First-principles data

transition-state theory on optB88-vdW//r2SCAN+rVV10 predicts that chlorotrimethylsilane adsorbed on bare TiN(100) (1.16 nm² cell, gas at 10 Pa) (remark: not checked against measurements; its electronic state is in doubt) has a lg θ_eq for molecular adsorption at 250 °C, with no reactions considered of -5.9.
transition-state theory on optB88-vdW//r2SCAN+rVV10 predicts that HfCl4 adsorbed on Ru(0001) (clean surface) (at a gas pressure of 10 Pa, in a 1.01 nm² simulation cell) (remark: not checked against measurements) has a lg θ_eq for molecular adsorption at 250 °C, with no reactions considered of 0.0.